Relaxed structures from a DFT study of an adlayer of HfCp on Hf/N-terminated HfN(100)

They can include metastable forms and reference structures, such as a clean host or a free molecule. Learned potentials proposed many of the starting structures, and made any amorphous part.

A slab (C35H35Hf67N60), relaxed in rev-vdW-DF2 with the first 60 atoms held:
197
Lattice="13.205 0 0 -6.2141 11.6514 0 0 0 27.5" pbc="T T F"
N 0.01 0 6
Hf 8.166 0.388 6
N 3.117 0.777 6
Hf 11.273 1.165 6
N 6.224 1.554 6
Hf 1.175 1.942 6
N 9.331 2.33 6
Hf 4.282 2.719 6
N -0.767 3.107 6
Hf 7.389 3.495 6
N 2.34 3.884 6
Hf 10.496 4.272 6
N 5.447 4.661 6
Hf 0.398 5.049 6
N 8.554 5.437 6
Hf 3.505 5.826 6
N -1.544 6.214 6
Hf 6.613 6.603 6
N 1.563 6.991 6
Hf -3.485 7.379 6
N 4.671 7.768 6
Hf -0.378 8.156 6
N 7.778 8.544 6
Hf 2.729 8.933 6
N -2.32 9.321 6
Hf 5.836 9.71 6
N 0.787 10.098 6
Hf -4.262 10.486 6
N 3.894 10.875 6
Hf -1.155 11.263 6
Hf 0.01 0 8.265
N 8.166 0.388 8.265
Hf 3.117 0.777 8.265
N 11.273 1.165 8.265
Hf 6.224 1.554 8.265
N 1.175 1.942 8.265
Hf 9.331 2.33 8.265
N 4.282 2.719 8.265
Hf -0.767 3.107 8.265
N 7.389 3.495 8.265
Hf 2.34 3.884 8.265
N 10.496 4.272 8.265
Hf 5.447 4.661 8.265
N 0.398 5.049 8.265
Hf 8.554 5.437 8.265
N 3.505 5.826 8.265
Hf -1.544 6.214 8.265
N 6.613 6.603 8.265
Hf 1.563 6.991 8.265
N -3.485 7.379 8.265
Hf 4.671 7.768 8.265
N -0.378 8.156 8.265
Hf 7.778 8.544 8.265
N 2.729 8.933 8.265
Hf -2.32 9.321 8.265
N 5.836 9.71 8.265
Hf 0.787 10.098 8.265
N -4.262 10.486 8.265
Hf 3.894 10.875 8.265
N -1.155 11.263 8.265
Hf 8.184 0.388 10.504
Hf 1.174 1.949 10.521
Hf 4.274 2.736 10.521
Hf 7.387 3.516 10.494
Hf 10.486 4.273 10.502
Hf 0.397 5.049 10.507
Hf -0.375 8.156 10.521
N 7.778 8.543 10.548
N 0.792 10.103 10.537
N 3.9 10.88 10.541
Hf -1.167 11.242 10.511
N 0.015 0.007 10.554
N 3.123 0.783 10.552
Hf 11.278 1.162 10.562
N 6.224 1.555 10.554
N 9.332 2.333 10.583
N -0.775 3.11 10.596
N 2.346 3.895 10.566
N 5.441 4.652 10.616
N 8.552 5.443 10.614
Hf 3.515 5.82 10.588
N -1.553 6.213 10.597
Hf 6.599 6.597 10.59
N 1.574 6.991 10.605
Hf -3.495 7.377 10.601
N 4.669 7.763 10.567
Hf 2.741 8.941 10.6
N -2.326 9.313 10.578
Hf 5.839 9.704 10.567
Hf -4.264 10.492 10.601
Hf 6.221 1.535 12.664
N 7.396 3.444 12.681
N 10.483 4.265 12.689
N 0.364 5.051 12.744
N 5.858 9.719 12.726
Hf 0.785 10.124 12.74
Hf 0.041 0.066 12.81
N 8.124 0.423 12.759
Hf 3.125 0.804 12.757
N 11.266 1.205 12.793
N 1.187 1.968 12.765
Hf 9.306 2.326 12.831
N 4.299 2.703 12.773
Hf -0.786 3.131 12.85
Hf 2.312 3.859 12.781
N 3.475 5.796 12.841
Hf -1.558 6.216 12.784
N 6.61 6.576 12.822
Hf 1.521 7.002 12.816
N -3.475 7.376 12.836
N -0.35 8.158 12.798
Hf 7.803 8.531 12.818
Hf -2.265 9.316 12.822
N -4.231 10.505 12.842
Hf 3.872 10.918 12.801
N -1.146 11.278 12.787
Hf 8.55 5.407 12.866
Hf 4.65 7.747 12.861
N 2.718 8.958 12.854
Hf 5.46 4.618 13
H 3.249 1.879 14.719
H -0.24 10.195 14.656
H 1.293 3.305 14.771
H 7.219 3.41 14.828
H 9.286 3.677 14.856
H -1.461 4.313 14.889
H 0.301 5.801 14.902
Hf 5.905 9.744 14.932
Hf 11.275 1.019 15.027
Hf 3.449 5.807 15.104
Hf 6.54 6.754 15.109
Hf -3.448 7.444 15.098
Hf 2.951 9.136 15.084
Hf -4.284 10.445 15.075
C 10.001 2.909 15.227
C -1.73 3.291 15.239
C 3.05 0.991 15.344
C 1.77 4.139 15.327
C 6.769 4.299 15.262
C 0.655 10.019 15.284
H 5.068 0.033 15.419
C 5.259 4.304 15.486
C 1.119 5.433 15.517
H 7.712 0.417 15.651
H 4.878 3.293 15.737
H 0.233 7.904 15.767
C 4.086 0.151 15.857
C 1.378 11.039 15.981
C 0.736 8.817 16.05
H 1.05 1.53 16.205
C 1.967 0.961 16.291
H -0.81 6.217 16.381
C 9.754 2.247 16.517
C -1.209 2.817 16.529
C 7.411 4.823 16.461
C 2.481 3.886 16.562
C 5.18 5.378 16.595
H 8.45 4.657 16.696
C -1.713 6.673 16.749
H 3.094 3.02 16.779
C 1.476 5.924 16.809
C 6.197 8.59 16.837
H 8.784 1.893 16.862
H -0.206 3.018 16.903
H -1.254 8.856 16.929
C 4.808 9.181 16.93
C 7.135 9.774 16.897
H 10.249 4.862 17.017
C -2.871 5.94 17.096
C -1.941 8.034 17.063
C -2.575 11.243 17.068
C 1.48 9.099 17.217
C 1.859 10.467 17.173
C 4.976 10.599 17.192
C 6.326 10.945 17.17
C 2.352 0.12 17.348
C 10.94 2.258 17.278
H 4.337 5.429 17.286
C 6.461 5.427 17.256
H 1.072 6.795 17.299
H 12.916 0.293 17.371
C 2.26 4.947 17.445
H 4.003 8.579 17.367
H -5.097 9.63 17.353
H 4.177 11.304 17.393
H 6.436 7.747 17.492
C 9.387 6.848 17.628
C -3.239 8.139 17.611
H -2.006 10.574 17.707
H 1.716 8.421 18.032
H 2.418 10.978 17.95
H 8.429 6.604 18.061
H -3.645 9.02 18.092
H 6.617 5.868 18.239
H -4.454 11.548 18.233
H 11.05 1.812 18.267
H 2.678 5.032 18.449

A slab (C40H40Hf68N60), relaxed in rev-vdW-DF2 with the first 60 atoms held:
208
Lattice="13.205 0 0 -6.2141 11.6514 0 0 0 27.5" pbc="T T F"
N 0.01 0 6
Hf 8.166 0.388 6
N 3.117 0.777 6
Hf 11.273 1.165 6
N 6.224 1.554 6
Hf 1.175 1.942 6
N 9.331 2.33 6
Hf 4.282 2.719 6
N -0.767 3.107 6
Hf 7.389 3.495 6
N 2.34 3.884 6
Hf 10.496 4.272 6
N 5.447 4.661 6
Hf 0.398 5.049 6
N 8.554 5.437 6
Hf 3.505 5.826 6
N -1.544 6.214 6
Hf 6.613 6.603 6
N 1.563 6.991 6
Hf -3.485 7.379 6
N 4.671 7.768 6
Hf -0.378 8.156 6
N 7.778 8.544 6
Hf 2.729 8.933 6
N -2.32 9.321 6
Hf 5.836 9.71 6
N 0.787 10.098 6
Hf -4.262 10.486 6
N 3.894 10.875 6
Hf -1.155 11.263 6
Hf 0.01 0 8.265
N 8.166 0.388 8.265
Hf 3.117 0.777 8.265
N 11.273 1.165 8.265
Hf 6.224 1.554 8.265
N 1.175 1.942 8.265
Hf 9.331 2.33 8.265
N 4.282 2.719 8.265
Hf -0.767 3.107 8.265
N 7.389 3.495 8.265
Hf 2.34 3.884 8.265
N 10.496 4.272 8.265
Hf 5.447 4.661 8.265
N 0.398 5.049 8.265
Hf 8.554 5.437 8.265
N 3.505 5.826 8.265
Hf -1.544 6.214 8.265
N 6.613 6.603 8.265
Hf 1.563 6.991 8.265
N -3.485 7.379 8.265
Hf 4.671 7.768 8.265
N -0.378 8.156 8.265
Hf 7.778 8.544 8.265
N 2.729 8.933 8.265
Hf -2.32 9.321 8.265
N 5.836 9.71 8.265
Hf 0.787 10.098 8.265
N -4.262 10.486 8.265
Hf 3.894 10.875 8.265
N -1.155 11.263 8.265
N 0.017 0.009 10.548
Hf 8.158 0.401 10.505
Hf 1.187 1.948 10.518
Hf 4.296 2.715 10.526
Hf 7.384 3.492 10.51
Hf 10.479 4.277 10.508
Hf 0.396 5.055 10.509
Hf -0.378 8.157 10.522
N 7.78 8.546 10.549
N 0.783 10.103 10.542
N 3.895 10.883 10.545
Hf -1.156 11.266 10.525
N 3.126 0.78 10.577
Hf 11.272 1.167 10.558
N 6.224 1.552 10.602
N 9.333 2.329 10.607
N -0.771 3.109 10.586
N 2.352 3.89 10.56
N 5.443 4.649 10.597
N 8.547 5.432 10.618
Hf 3.507 5.821 10.589
N -1.555 6.214 10.605
Hf 6.607 6.599 10.582
N 1.57 6.995 10.605
Hf -3.497 7.37 10.615
N 4.671 7.766 10.556
Hf 2.734 8.944 10.587
N -2.32 9.317 10.587
Hf 5.842 9.705 10.557
Hf -4.255 10.49 10.58
N 8.148 0.415 12.728
N 7.388 3.438 12.681
N 10.488 4.26 12.69
N 5.85 9.718 12.717
Hf 0.046 0.055 12.792
Hf 3.13 0.808 12.831
N 11.275 1.201 12.788
N 1.194 1.965 12.758
N 4.3 2.715 12.769
Hf -0.771 3.132 12.822
Hf 2.332 3.861 12.771
N 0.37 5.057 12.755
N 3.48 5.809 12.84
Hf -1.566 6.214 12.794
N 6.608 6.588 12.804
Hf 1.518 7.008 12.833
Hf 4.64 7.76 12.83
N -0.359 8.168 12.776
Hf 7.813 8.534 12.817
N 2.714 8.947 12.836
Hf -2.268 9.309 12.83
Hf 0.807 10.13 12.775
N -4.227 10.498 12.813
Hf 3.872 10.917 12.794
N -1.161 11.263 12.775
Hf 6.231 1.541 12.866
Hf 9.31 2.32 12.882
Hf 5.458 4.625 12.912
Hf 8.537 5.404 12.904
N -3.479 7.373 12.856
H 1.474 3.194 14.721
H 0.138 11.153 14.67
H -1.29 4.289 14.837
H 3.651 1.691 14.88
H 7.393 3.49 14.858
H 9.428 3.696 14.852
Hf 5.87 9.743 14.925
Hf 11.361 1.009 15.027
H 0.358 5.634 14.961
Hf 3.505 5.792 15.09
Hf 6.551 6.797 15.068
Hf 2.85 9.077 15.101
C 0.902 10.408 15.146
Hf -4.309 10.494 15.104
C 10.147 2.938 15.236
C -1.59 3.289 15.222
C 7.004 4.459 15.193
Hf -3.454 7.401 15.158
H -0.211 8.437 15.244
C 3.162 0.78 15.306
C 1.909 4.041 15.292
H -1.8 10.565 15.27
C 5.477 4.454 15.381
H 5.175 3.369 15.531
C 1.172 5.26 15.57
C 0.526 9.089 15.7
H 8.8 0.071 15.884
C -2.131 11.395 15.978
H 1.245 1.688 16.119
H -0.624 6.603 16.161
C 1.738 11.08 16.215
C 2.057 0.99 16.263
Hf 6.109 0.744 16.426
C 7.594 4.997 16.405
C 9.917 2.268 16.515
C -1.051 2.828 16.504
C 2.708 3.792 16.468
H 3.376 2.953 16.605
H 8.635 4.841 16.636
C 5.331 5.432 16.56
C -1.552 6.818 16.662
H 8.954 1.895 16.845
C 6.189 8.606 16.833
H -0.039 3.016 16.858
H -2.486 4.799 16.869
C 1.552 5.726 16.853
C 7.098 9.803 16.88
C -2.541 5.869 17.026
H -1.426 9.005 16.977
C 1.103 8.971 17.006
C 4.796 9.153 16.959
C -1.975 8.087 17.113
C -2.942 10.885 17.118
H 4.468 5.459 17.229
C 6.612 5.53 17.217
C 4.919 10.57 17.209
C 6.26 10.957 17.151
C 2.202 0.119 17.336
H 12.834 0.312 17.341
C 11.111 2.271 17.267
H -5.112 9.671 17.305
C 1.89 10.08 17.276
C 2.45 4.796 17.411
H 1.134 6.567 17.377
H 3.996 8.526 17.365
H 4.1 11.251 17.424
H 6.471 7.756 17.457
C 9.655 6.563 17.737
H 0.909 8.192 17.735
H 5.056 3.458 17.832
C -3.214 7.925 17.776
H -2.542 10.257 17.904
H 7.7 3.115 17.967
C 5.552 2.542 18.127
H 1.533 0.063 18.195
C 6.958 2.363 18.208
H 6.752 5.965 18.207
H 8.801 6.124 18.236
H 2.444 10.221 18.201
H 11.23 1.821 18.253
H -3.783 8.686 18.299
H 2.901 4.873 18.401
H 3.865 1.174 18.631
C 4.933 1.349 18.569
C 7.208 1.063 18.71
C 5.957 0.421 18.902
H 8.187 0.633 18.905
H -0.405 11.051 19.251

A slab (C40H40Hf68N60), relaxed in rev-vdW-DF2 with the first 60 atoms held:
208
Lattice="13.205 0 0 -6.2141 11.6514 0 0 0 27.5" pbc="T T F"
N 0.01 0 6
Hf 8.166 0.388 6
N 3.117 0.777 6
Hf 11.273 1.165 6
N 6.224 1.554 6
Hf 1.175 1.942 6
N 9.331 2.33 6
Hf 4.282 2.719 6
N -0.767 3.107 6
Hf 7.389 3.495 6
N 2.34 3.884 6
Hf 10.496 4.272 6
N 5.447 4.661 6
Hf 0.398 5.049 6
N 8.554 5.437 6
Hf 3.505 5.826 6
N -1.544 6.214 6
Hf 6.613 6.603 6
N 1.563 6.991 6
Hf -3.485 7.379 6
N 4.671 7.768 6
Hf -0.378 8.156 6
N 7.778 8.544 6
Hf 2.729 8.933 6
N -2.32 9.321 6
Hf 5.836 9.71 6
N 0.787 10.098 6
Hf -4.262 10.486 6
N 3.894 10.875 6
Hf -1.155 11.263 6
Hf 0.01 0 8.265
N 8.166 0.388 8.265
Hf 3.117 0.777 8.265
N 11.273 1.165 8.265
Hf 6.224 1.554 8.265
N 1.175 1.942 8.265
Hf 9.331 2.33 8.265
N 4.282 2.719 8.265
Hf -0.767 3.107 8.265
N 7.389 3.495 8.265
Hf 2.34 3.884 8.265
N 10.496 4.272 8.265
Hf 5.447 4.661 8.265
N 0.398 5.049 8.265
Hf 8.554 5.437 8.265
N 3.505 5.826 8.265
Hf -1.544 6.214 8.265
N 6.613 6.603 8.265
Hf 1.563 6.991 8.265
N -3.485 7.379 8.265
Hf 4.671 7.768 8.265
N -0.378 8.156 8.265
Hf 7.778 8.544 8.265
N 2.729 8.933 8.265
Hf -2.32 9.321 8.265
N 5.836 9.71 8.265
Hf 0.787 10.098 8.265
N -4.262 10.486 8.265
Hf 3.894 10.875 8.265
N -1.155 11.263 8.265
Hf 8.172 0.391 10.511
Hf 1.18 1.941 10.531
Hf 4.273 2.719 10.53
Hf 7.391 3.499 10.523
Hf 10.5 4.274 10.514
Hf 0.395 5.05 10.527
Hf -3.475 7.377 10.506
N 4.67 7.771 10.513
Hf -0.381 8.16 10.532
N 3.894 10.884 10.542
Hf -1.165 11.246 10.534
N 0.02 0.007 10.562
N 3.122 0.771 10.589
Hf 11.282 1.167 10.572
N 6.221 1.548 10.583
N 9.335 2.334 10.612
N -0.767 3.109 10.597
N 2.335 3.883 10.579
N 5.448 4.656 10.582
N 8.559 5.43 10.562
Hf 3.499 5.819 10.586
N -1.543 6.212 10.614
Hf 6.613 6.6 10.574
N 1.557 6.993 10.573
N 7.785 8.539 10.553
Hf 2.723 8.942 10.582
N -2.32 9.316 10.597
Hf 5.844 9.716 10.552
N 0.78 10.099 10.551
Hf -4.253 10.479 10.609
Hf 6.227 1.545 12.725
N 10.498 4.289 12.735
N -3.485 7.333 12.725
N 5.848 9.691 12.729
Hf 0.04 0.03 12.827
N 8.138 0.419 12.758
Hf 3.127 0.791 12.834
N 11.279 1.196 12.808
N 1.194 1.966 12.791
N 4.29 2.694 12.82
Hf -0.756 3.12 12.842
N 7.4 3.474 12.809
Hf 2.334 3.879 12.793
Hf 5.448 4.597 12.829
N 0.369 5.052 12.821
Hf 8.567 5.455 12.796
N 3.491 5.833 12.766
Hf -1.555 6.234 12.827
N 6.601 6.573 12.786
Hf 1.493 6.979 12.817
Hf 4.658 7.761 12.754
N -0.362 8.16 12.812
Hf 7.841 8.523 12.802
N 2.713 8.952 12.781
Hf 0.775 10.138 12.797
N -4.221 10.478 12.85
Hf 3.883 10.92 12.783
N -1.173 11.274 12.769
Hf 9.321 2.336 12.851
Hf -2.305 9.236 12.866
H 0.228 11.072 14.695
H 9.537 3.625 14.898
H -1.12 4.184 14.888
H 9.544 5.417 14.891
Hf 3.472 5.912 14.942
Hf 5.836 9.677 14.948
H -1.604 10.504 14.934
Hf 6.471 6.672 15.017
Hf 2.801 9.024 14.971
Hf 11.321 0.917 15.062
H 3.686 1.529 15.101
H 1.9 3.038 15.057
Hf -4.292 10.398 15.069
C -1.467 3.184 15.243
C 0.986 10.406 15.231
C 10.256 2.935 15.335
H 7.408 3.628 15.289
C 8.502 5.644 15.257
C 3.267 0.574 15.456
C 2.31 3.861 15.663
C 7.556 4.613 15.725
H -0.184 8.524 15.698
H 8.588 0.451 15.832
H 8.189 7.801 15.817
C -2.02 11.09 15.78
H 0.543 5.227 15.872
C 0.552 9.252 16.058
C 1.873 11.185 16.135
H 4.39 3.16 16.164
C 1.539 4.94 16.198
C 3.568 3.847 16.349
C 8.47 6.744 16.312
Hf -2.777 7.762 16.357
C -0.907 2.626 16.482
C 2.331 0.607 16.587
C 10.015 2.339 16.638
H 1.597 1.391 16.747
C 4.491 9.272 16.743
H 0.135 2.709 16.777
H -1.445 4.854 16.883
C 5.722 8.432 16.905
C -2.671 10.253 16.872
H 9.03 2.099 17.037
C 6.99 5.052 16.959
C 4.94 10.67 16.978
C 2.322 5.592 17.183
H 0.146 6.991 17.202
Hf -0.244 11.337 17.233
H 4.261 11.481 17.229
C 11.241 2.198 17.313
C 3.57 4.912 17.279
C 7.542 6.271 17.328
H 3.606 8.871 17.261
C 6.806 9.336 17.284
C 6.316 10.652 17.34
H 5.576 7.451 17.355
C 1.035 9.415 17.441
C 1.934 10.531 17.412
C -3.712 11.152 17.402
H 6.248 4.521 17.544
C -1.674 5.736 17.465
H 6.531 2.708 17.596
C -0.833 6.866 17.643
H 7.805 9.031 17.594
H -1.967 9.795 17.633
H 6.892 11.536 17.6
H 2.022 6.435 17.798
H 3.952 1.953 18.043
H 4.363 5.158 17.979
C 6.191 1.892 18.219
C -2.851 5.943 18.207
H 7.309 6.811 18.243
H 1.051 8.644 18.206
H 2.566 10.823 18.242
H 11.37 1.74 18.295
H 9.519 5.252 18.261
H -4.304 10.933 18.29
C 4.84 1.497 18.465
C -1.495 7.764 18.517
C -2.775 7.226 18.819
H -1.085 8.699 18.894
C 7.032 1.051 19.003
H 8.114 1.13 19.074
C 4.864 0.401 19.366
H -3.517 7.672 19.48
C 6.213 0.112 19.691
H -2.22 11.514 19.735
H 0.341 10.981 20.364
